Formula & System & Functional & Result \\
\hline
Pu2C3-type Y$_{2}$C$_{3}$ & neutral C vacancy defect, C-rich chemical potentials & r²SCAN & formation energy 0.69 eV \\
chalcopyrite BeSiAs$_{2}$ & - & r2SCAN with HSE06 band edges & p type limit above valence band -0.38 eV; n type limit below conduction band 0.16 eV \\